First-principles data

formula & system & functional & remark & result \\
\hline
interstitial oxygen in amorphous InGaZnO₄ quenched at 3 K/ps & local structure when q = 0: peroxide unit, one O bound to Ga/In at 1.98/2.13 Å, the other to Zn/In at 2.01/2.23 Å & HISS & a learned potential made the glass; not checked against measurements, and a related check on crystals missed; a single hole may be bound too weakly; one site in one model & transition level ε(0/-) measured down from the CBM 1.19 eV; transition level ε(-/2-) measured down from the CBM 1.46 eV; transition level ε(0/-) measured from the VBM 2.37 eV; transition level ε(-/2-) measured from the VBM 2.10 eV \\
N on O's site in amorphous In-Ga-Zn oxide (In:Ga:Zn = 2:1:1) & at an O site originally bonded to Zn at 1.91 Å, Zn at 1.95 Å, In at 2.18 Å, In at 2.28 Å & r2SCAN & a learned potential made the glass; not checked against measurements, and a related check on crystals missed; the RPA puts such levels lower in energy; one site in one model & transition level ε(+/-) measured down from the CBM 0.71 eV \\
N on O's site in amorphous In-Ga-Zn oxide (In:Ga:Zn = 2:1:3) & at an O site originally bonded to Zn at 1.85 Å, Zn at 2.10 Å, In at 2.15 Å & HSE06 & a learned potential made the glass; not checked against measurements, and a related check on crystals missed; a single hole may be bound too weakly; one site in one model & transition level ε(+/0) measured down from the CBM 0.26 eV; transition level ε(0/-) measured down from the CBM 0.75 eV; transition level ε(+/0) measured from the VBM 1.76 eV; transition level ε(0/-) measured from the VBM 1.27 eV \\
F on O's site in amorphous Ga-Zn oxide (Ga:Zn = 1:2) & at an O site originally bonded to Zn at 1.90 Å, Zn at 1.92 Å, Zn at 1.95 Å, Zn at 2.04 Å & HSE06 (relaxed in HSE06) & a learned potential made the glass; not checked against measurements; one site in one model; the ion has left its site, so it's more like an interstitial near a neutral vacancy & transition level ε(+/-) measured down from the CBM -0.31 eV \\
N_O in amorphous In-Zn oxide (In:Zn = 5:1) & at an O site originally bonded to Zn at 2.04 Å, In at 2.27 Å, In at 2.32 Å, In at 2.43 Å, In at 2.53 Å & r2SCAN & a learned potential made the glass; not checked against measurements, and a related check on crystals missed; a single hole may be bound too weakly; one site in one model & transition level ε(+/0) measured down from the CBM 0.18 eV; transition level ε(0/-) measured down from the CBM 0.16 eV; transition level ε(+/0) measured from the VBM 0.69 eV; transition level ε(0/-) measured from the VBM 0.71 eV \\
interstitial O in amorphous In-Ga-Zn oxide (In:Ga:Zn = 2:3:1) & at a site where it rests at charge 0 as a peroxide ion, with O bonded to Ga at 1.89 Å, In at 2.37 Å, and O bonded to Ga at 1.94 Å, In at 2.20 Å & HSE06 & a learned potential made the glass; not checked against measurements, and a related check on crystals missed; the RPA puts such levels lower in energy; one site in one model & transition level ε(0/2-) measured down from the CBM 0.86 eV \\
amorphous indium gallium zinc oxide (In:Ga:Zn = 1:3:6 in atomic ratio) with interstitial oxygen & site optimized at q = 0 to a peroxide unit, with Zn neighbors 1.92, 1.95 and 2.24 Å from one O and 1.98 and 2.10 Å from the other & HSE06 & a learned potential made the glass; not checked against measurements, and a related check on crystals missed; the RPA puts such levels lower in energy; one site in one model; includes a lasting rearrangement of the glass & transition level ε(0/2-) measured down from the CBM 1.10 eV \\
amorphous indium gallium zinc oxide (In:Ga:Zn = 1:1:4 in atomic ratio) with interstitial oxygen & at a site where it rests at charge 0 as a peroxide ion, with O bonded to Zn at 2.02 Å, Zn at 2.06 Å, In at 2.62 Å, and O bonded to Zn at 2.03 Å, Zn at 2.05 Å, Zn at 2.10 Å & DD-PBE0 & a learned potential made the glass; not checked against measurements, and a related check on crystals missed; one site in one model & transition level ε(0/2-) measured down from the CBM 1.08 eV; transition level ε(0/2-) measured from the VBM 2.21 eV \\
N_O in amorphous In-Ga oxide (In:Ga = 1:2) & per-site values, averaged & HISS & a learned potential made the glass; not checked against measurements, and a related check on crystals missed; a single hole may be bound too weakly & transition level ε(+/0) measured down from the CBM 1.48 eV; transition level ε(0/-) measured down from the CBM 1.44 eV; transition level ε(+/0) measured from the VBM 2.41 eV; transition level ε(0/-) measured from the VBM 2.45 eV \\
F on O's site in amorphous In-Ga-Zn oxide (In:Ga:Zn = 1:4:1) & at an O site originally bonded to Ga at 1.82 Å, Ga at 1.83 Å, Zn at 2.02 Å & DD-PBE0 & a learned potential made the glass; not checked against measurements; one site in one model; the ion has left its site, so it's more like an interstitial near a neutral vacancy & transition level ε(+/-) measured down from the CBM 0.27 eV \\
N_O in amorphous In-Ga oxide (In:Ga = 3:1) & per-site values, averaged & HISS & a learned potential made the glass; not checked against measurements, and a related check on crystals missed; a single hole may be bound too weakly & transition level ε(+/0) measured down from the CBM 0.81 eV; transition level ε(0/-) measured down from the CBM 0.95 eV; transition level ε(+/0) measured from the VBM 2.41 eV; transition level ε(0/-) measured from the VBM 2.27 eV \\
substitutional chlorine impurity (Cl_O) in amorphous In-Ga-Zn-O of composition In:Ga:Zn = 1:3:2 & on a threefold-coordinated O site with Ga (1.82, 1.88 Å) and Zn (1.94 Å) neighbors in the pristine host & r2SCAN & a learned potential made the glass; not checked against measurements; one site in one model; the ion has left its site, so it's more like an interstitial near a neutral vacancy & transition level ε(+/-) measured down from the CBM -0.51 eV \\
molecular O₂ at an interstitial site in a-In₂O₃ & cavity-adjacent position occupied in the 0 charge state by spin-triplet O₂, both O atoms uncoordinated by metal & r2SCAN & a learned potential made the glass; not checked against measurements, and a related check on crystals missed; one site in one model; in a larger cell the conduction band may take its electrons & transition level ε(0/2-) measured down from the CBM -0.13 eV; transition level ε(0/-) measured down from the CBM 0.12 eV; transition level ε(-/2-) measured down from the CBM -0.37 eV \\
interstitial H in amorphous Ga-Zn oxide (Ga:Zn = 2:1) & 168-atom sample no. 4 & HSE06 (relaxed in HSE06) & a learned potential made the glass; not checked against measurements; the RPA puts such levels lower in energy & charge transition level ε(+1/-1) below the CBM using the lowest-energy site of each charge state (-1 state restricted to the hydride) -0.26 eV; depth of the thermodynamic transition level ε(+1/-1) below the CBM, using the most stable site for each charge -0.25 eV \\
interstitial O in non-crystalline Ga-Zn oxide of metal ratio Ga:Zn = 1:5 & site geometry at q = 0: peroxide, O(1)–Zn 1.93, 1.95 Å, O(2)–Zn 1.95 Å, O(2)–Ga 1.98 Å & HSE06 & a learned potential made the glass; not checked against measurements, and a related check on crystals missed; a single hole may be bound too weakly; one site in one model & transition level ε(0/-) measured down from the CBM 0.44 eV; transition level ε(-/2-) measured down from the CBM 1.60 eV; transition level ε(0/-) measured from the VBM 2.07 eV; transition level ε(-/2-) measured from the VBM 0.91 eV \\
substitutional nitrogen impurity (N_O) in amorphous In-Ga-Zn-O of composition In:Ga:Zn = 10:1:1 & O site originally coordinated by Ga (1.87 Å) and two In (2.19 and 2.31 Å) & DD-PBE0 & a learned potential made the glass; not checked against measurements, and a related check on crystals missed; a single hole may be bound too weakly; one site in one model & transition level ε(+/0) measured down from the CBM 1.01 eV; transition level ε(0/-) measured down from the CBM 0.34 eV; transition level ε(+/0) measured from the VBM 1.75 eV; transition level ε(0/-) measured from the VBM 2.43 eV \\
amorphous indium gallium zinc oxide (In:Ga:Zn = 3:1:2 in atomic ratio) with interstitial hydrogen & structure 7, 168 atoms per cell & r2SCAN & a learned potential made the glass; not checked against measurements; the RPA puts such levels lower in energy & charge transition level ε(+1/-1) below the CBM using the lowest-energy site of each charge state (-1 state restricted to the hydride) -0.99 eV \\
an O vacancy in amorphous In-Ga oxide (In:Ga = 1:5) & 180-atom sample no. 8 & HSE06 & a learned potential made the glass; not checked against measurements; the RPA puts such levels lower in energy & depth of the thermodynamic transition level ε(+2/0) below the CBM, using the most stable site for each charge -0.05 eV \\
interstitial O in amorphous In-Ga-Zn oxide (In:Ga:Zn = 4:1:1) & at a site where it rests at charge 0 as a peroxide ion, with O bonded to Zn at 2.08 Å, In at 2.16 Å, and O bonded to In at 2.18 Å, In at 2.31 Å, Zn at 2.36 Å & HSE06 (relaxed in HSE06) & a learned potential made the glass; not checked against measurements, and a related check on crystals missed; one site in one model & transition level ε(0/-) measured down from the CBM 0.08 eV; transition level ε(-/2-) measured down from the CBM 0.95 eV; transition level ε(0/2-) measured from the VBM 1.75 eV; transition level ε(0/-) measured from the VBM 2.19 eV; transition level ε(-/2-) measured from the VBM 1.32 eV \\
N_O in amorphous Ga-Zn oxide (Ga:Zn = 1:1) & on a threefold-coordinated O site with Ga (1.84, 1.89 Å) and Zn (1.91 Å) neighbors in the pristine host & DD-PBE0 & a learned potential made the glass; not checked against measurements, and a related check on crystals missed; one site in one model & transition level ε(+/-) measured down from the CBM 1.87 eV; transition level ε(+/-) measured from the VBM 2.56 eV \\
N on O's site in amorphous In-Zn oxide (In:Zn = 1:2) & at an O site originally bonded to Zn at 1.95 Å, Zn at 2.03 Å, In at 2.12 Å, In at 2.51 Å & HSE06 (relaxed in HSE06) & a learned potential made the glass; not checked against measurements, and a related check on crystals missed; the RPA puts such levels lower in energy; one site in one model; includes a lasting rearrangement of the glass & transition level ε(+/-) measured down from the CBM 0.51 eV \\
peroxo defect of charge +2 arising from hole self-trapping in noncrystalline In-Ga oxide (In:Ga molar ratio 1:1) & on atoms within a few Å of an O site at the top of the valence band, originally bonded to In at 2.00 Å, In at 2.04 Å & HSE06 (relaxed in HSE06) & a learned potential made the glass; not checked against measurements, and a related check on crystals missed; one site in one model; includes a lasting rearrangement of the glass & transition level ε(2+/0) measured down from the CBM 1.54 eV; transition level ε(2+/+) measured down from the CBM 1.28 eV; transition level ε(2+/0) measured from the VBM 1.01 eV; transition level ε(2+/+) measured from the VBM 1.26 eV \\
amorphous indium gallium zinc oxide (In:Ga:Zn = 1:2:1 in atomic ratio) with interstitial oxygen & site with a peroxo group for q = 0, binding Ga (1.87 Å) and Zn (2.22 Å) through one O, Zn (1.96 Å) and In (2.15 Å) through the other & DD-PBE0 & a learned potential made the glass; not checked against measurements, and a related check on crystals missed; one site in one model & transition level ε(0/2-) measured down from the CBM 1.47 eV; transition level ε(0/2-) measured from the VBM 2.41 eV \\
N_O in amorphous In-Zn oxide (In:Zn = 1:1) & at an O site with original In–O bond lengths of 2.10, 2.14, 2.17 and 2.18 Å & HSE06 & a learned potential made the glass; not checked against measurements, and a related check on crystals missed; the RPA puts such levels lower in energy; one site in one model & transition level ε(+/-) measured down from the CBM 0.46 eV \\